- hexagonal LiPd(10-10)/orthorhombic Sb₂Se₃(100): r²SCAN+rVV10 interface dipole -1.62 eV
- bilayer with Bi₂Te₃ on top of PbI₂: r²SCAN+rVV10 interface dipole 0.063 eV